Simulation summary

the gas-phase reaction Ba(OAc)2 → Ba(OAc) + OAc by a collision-limit estimate on ωB97M(2)//PBE0-D3(BJ) (remark: not checked against measurements) => maximum possible log10 k∞ at 200 °C, k∞ in s⁻¹ -38.6, maximum possible log10 k∞ at 300 °C, k∞ in s⁻¹ -28.6, maximum possible log10 k∞ at 400 °C, k∞ in s⁻¹ -21.6
reaction ZnCl(OH)(g) + e⁻ → ZnCl⁻(g) + OH(g) by B2GP-PLYP-D3(BJ)//ωB97X-D3(BJ) (remark: not checked against measurements) => 0 K thermochemical limit for the reaction 2.01 eV
H2S on amorphous Al2O3 with 7.2 OH/nm², adsorbed without dissociation, 0.90/nm² by RPA+rSE@PBEsol//r2SCAN+rVV10 (remark: not checked against measurements; one small patch, and a learned potential made the glass; the surface is metastable, as it has a lower form) => adsorbate binding energy Eb (more negative = stronger binding) -0.55 eV
In adatom on a free-standing 1H-TaS2 monolayer with a V_S2 column vacancy (top and bottom S of the same column missing) by RPBE on rev-vdW-DF2 geometries (remark: the same calculation in r2SCAN+rVV10 missed its lab check) => Eb at the lowest-energy site, relative to the free atom (positive = bound) 2.31 eV, penetration transition-state energy vs. free atom 0.47 eV, energy of the most strongly bound site measured from the adatom state on the pristine sheet 0.27 eV, transition-state energy of through-layer migration, adatom on the pristine layer as reference 3.05 eV
amorphous HfO2 layer between (001)-oriented TaN electrodes, Ta atom (bonded to 1 O at 2.13 Å, 5 N at 2.22 to 2.30 Å and 1 Ta at 2.80 Å; in the electrode's outer plane) in a stack by PBEsol ΔSCF on r2SCAN geometries (remark: atoms' shifts narrowly missed their lab check; one small model of the interface) => EB^F(Ta 4f, solid) − EB^V(Ta 4f, TaF5 gas) -11.39 eV, Ta 4f chemical shift from the mean binding energy in the electrode interior -0.06 eV, tantalum 4f binding energy shift excluding final-state screening, measured from the average line inside the electrode -0.04 eV, Ta 4f ΔBE (screening contribution, vs. electrode-interior average) -0.02 eV
oxidative attack of HO2⁻ on the Si–Si bond of the SiF3–SiH3 cluster model of Si in water, explicit solvation by 3 extra waters, 1 molar etchant, oxidation in more than one elementary step by PBE0-D3(BJ)/SMD//B3LYP-D4 (remark: this method missed its lab check) => Gibbs energy of the fifth transition state relative to the separated reactants (Si-O forms, Si-Si breaks, O-O breaks and H transfer, 25 °C) -23.9 kJ/mol, ΔG(separated reactants → product complex) at 25 °C -579.2 kJ mol⁻¹
CH3N(CH3)NH(ads) on nitrogen-terminated ε-TaN(10-11) by optB88-vdW//rev-vdW-DF2 (remark: the same calculation in rev-vdW-DF2 missed its lab check) => energy of formation from CH4(g), NH3(g) and H2(g) 0.75 eV
(Sr, Ge)-codoped w-AlN with Sr on 12.5% and Ge on 12.5% of cation sites, 0 GPa, Al36Sr6Ge6N48 quasirandom supercell, single configuration by r2SCAN+rVV10 => average Born dynamical charge of Al transverse to the c axis 2.60 e, mean Born effective charge of aluminum parallel to the c axis 2.70 e, average Born dynamical charge of Ge transverse to the c axis 3.06 e, mean Born effective charge of germanium parallel to the c axis 3.17 e, average Born dynamical charge of Sr transverse to the c axis 2.27 e, mean Born effective charge of strontium parallel to the c axis 2.25 e
gas-phase ion-pair formation e⁻ + SiCl2(OEt) → SiCl2⁻ + OEt⁺ (rearranged) + e⁻ by ωB97M-V//ωB97X-D3(BJ) (remark: not checked against measurements) => 0 K thermochemical limit for the reaction 8.03 eV
gas-phase formation of GeCl3SiHCl2 and HCl from GeCl4 and SiH2Cl2 by silylation by r2SCAN-D4//ωB97X-D3(BJ) (remark: not checked against measurements) => heat of reaction ΔH at 298 K 43.5 kJ mol⁻¹
a-InGaZnO4 at a low density of 5.53 g/cm³, Ga atom (bonded to 5 O at 1.84 to 2.05 Å), sample 7, generated by quenching, no defect introduced by LAK on r2SCAN geometries (remark: such values missed their lab check; a learned potential made the glass) => C_Q (e²qQ/h) of ⁷¹Ga -12.1 MHz
aqueous cleavage of the Ti-N bond of Ti(OH)3-NHTi(OH)3 (a cluster model of the oxidised surface of a nitride of Ti) by two HF, reactants plus 3 explicit H2O, preformed etchant complex conc. 1 M, incoming group attaches to the metal first by ωB97M-V/C-PCM//B3LYP-D4 (remark: this method missed its lab check; no saddle was found, so a constrained structure stands in for it; includes the metal's uptake of water; the metal may hold too few waters; forms with a further bridge, which can be much lower, were left out) => free energy at 25 °C of the third activated complex (cleavage of the Ti-N bond) with the separated reactants taken as zero -67.7 kJ mol⁻¹
hexagonal hafnium metal [P63/mmc], interstitial hydrogen atom (H_i), a further low-energy defect structure, 6 Hf adjacent to the H atom, which lies 2.23 Å from the closest ideal Hf site by DFT-r2SCAN => lowest of the three local vibrational mode energies of H (host atoms fixed) 92 meV, energy quantum of the second-highest of the three localised hydrogen vibrations with the host held fixed 92 meV, energy of the highest of the three local vibrational modes of H in a frozen host lattice 107 meV
beta-moly disilicide [P6222], interstitial lithium atom (Li_i) by DFT-r2SCAN (remark: may be far off, from a poor partition) => Q_Bader(Li), q = +1 0.71 e
amorphous InGaZnO_x (In/Ga/Zn molar ratio 1/1/4), metal with a share of the trapped electrons at interstitial H (charge -1; with two electrons trapped on metals) by DFT-r2SCAN (remark: such values missed their lab check, which had only other elements; a learned potential made the glass; some sites may ionize in a larger cell; some sites aren't minima in HSE06; some sites include a lasting rearrangement of the glass; most sites are probably less stable than at charge +1) => unsigned ¹¹⁵In QCC (C_Q), avg. of 16 In sites 301 MHz, min abs(C_Q) for ¹¹⁵In over 16 sites where that atom is In 165 MHz, unsigned quadrupolar coupling C_Q of the ¹¹⁵In nucleus, greatest value among 16 sites where the species is In 469 MHz, 1σ scatter of absolute ¹¹⁵In C_Q values over 16 sites occupied by In 101 MHz, absolute value of C_Q(¹¹⁵In), averaged over the 8 sites with 3-fold oxygen coordination 329 MHz, absolute value of C_Q(¹¹⁵In), averaged over the 7 sites with 4-fold oxygen coordination 283 MHz
aqueous cleavage of the Si-C bond of SiF-CH2 at a corner of the cage Si4(CH2)6, whose other corners bear H (a cluster model of SiC) by HF2⁻, 3 additional explicit H₂O, etchant at 1 mol L⁻¹, associative reaction path by LC-ωPBE-D3(BJ)/SMD//B3LYP-D4 (remark: this method missed its lab check) => free energy of activation ΔG_act (25 °C, max. rise from reactants or any prior minimum) 177.6 kJ mol⁻¹, log₁₀(k_TST/s⁻¹) per bond (25 °C, [etchant] = 1 M) -18.3
CH3CH(CH3)OH* decomposition to CH3C(CH3)OH* + H* over Ru(0001) in the presence of coadsorbed ethylcyclopentadienyl (EtCp) at 1.9 nm⁻², in-plane cell area 1.59 nm² by rev-vdW-DF2 (remark: this method missed its lab check on clean surfaces' barriers) => barrier height from the adsorbed reactant to the transition state 1.04 eV
gaseous GaMe2(OPh), name: dimethyl(phenoxo)gallium by ωB97X-D3(BJ) => ZPE 4.560 eV
otherwise clean Si(001)-2×1, reaction CH3* + H* → CH4(g) (recombinative desorption) at neighbouring atoms of two dimers in one row (Si-CH3 and Si-H), 2.36 nm² cell by transition-state theory on r2SCAN+rVV10 (remark: this method missed its lab check on barriers) => log10 of the rate constant in s⁻¹ at 400 °C -7.9, log10 of the rate constant in s⁻¹ at 600 °C -3.1, log10 of the rate constant in s⁻¹ at 800 °C -0.1, log10 of the rate constant in s⁻¹ at 1000 °C 2.0
α-quartz silicon(IV) oxide, boron–arsenic complex (B_Si–As_Si), charge 0, C1 symmetry, local vibrational mode: the 2nd highest of 3, in a phonon gap by DFT-r2SCAN (remark: the structure may be metastable in r2SCAN) => mode kinetic energy fraction on O at 1.73 Å from the defect's B 0.47, proportion of the vibrational mode's kinetic energy localised on the boron of the defect 0.14, kinetic energy fraction of the mode localized on a Si atom near the defect 0.12, kinetic energy fraction of the mode localized on an As atom near the defect 0.11, mode kinetic energy fraction on O at 1.42 Å from the defect's B 0.09
lone molybdenum atom on a free-standing one-layer 1T-ZrS2 membrane with one missing S atom in the top face by HSE06+rVV10 on r2SCAN+rVV10 geometries (remark: the same calculation in r2SCAN+rVV10 missed its lab check; the top is a crossing of two electronic states) => penetration transition-state energy vs. free atom -1.26 eV, transition-state energy of through-layer migration, adatom on the pristine layer as reference 2.25 eV
SiO2/strained-Si0.5Ge0.5(001) (in-plane lattice constant of Si), Ge atom (bonded to 3 Si at 2.39 to 2.46 Å and 1 Ge at 2.49 Å; 0.5 Å into the Si0.5Ge0.5 from the interface) in a stack by HSE06 ΔSCF (remark: atoms' shifts narrowly missed their lab check; one small model of the interface; the alloy is an ordered stand-in) => ΔBE(Ge 2p) vs. the Si0.5Ge0.5 interior mean 0.12 eV
Si-doped GaN (P63mc, 1.39% of Ga sites substituted, 6.1×10²⁰ cm⁻³), non-SOC calculation, ordered array of neutral impurities, host at its undoped r2SCAN lattice constants by LAK on r2SCAN geometries (remark: not checked against measurements) => Fermi level relative to the conduction band minimum in the rigid-band model of the undoped host with the same number of electrons 0.929 eV, DOS at the Fermi level in the rigid-band approximation (undoped host, same electron density) 1.3e+21 per eV per cm³
bare Cu(111), reaction Ru(EtCp)2 → C14H17Ru* + H* (by C-H scission; Ru(EtCp)2 = bis(ethylcyclopentadienyl)ruthenium) at a full inhibitor layer of pyridine (bound by pyridine → C5H4N* + ½ H2; 4.7 per nm²), less one molecule per cell,, 1.48 nm² cell, gas at 10 Pa by transition-state theory on optB88-vdW//r2SCAN+rVV10 (remark: not checked against measurements; an unconfirmed saddle; with estimated vibrations) => Arrhenius activation energy at 250 °C, relative to the adsorbed state 2.03 eV, decadic logarithm of the rate coefficient in s⁻¹ for reaction out of the adsorbed state at 250 °C -5.7, log10 of the backward rate constant (s⁻¹) at 250 °C 8.6, lg of the reactive collision probability at the surface at 250 °C -14.2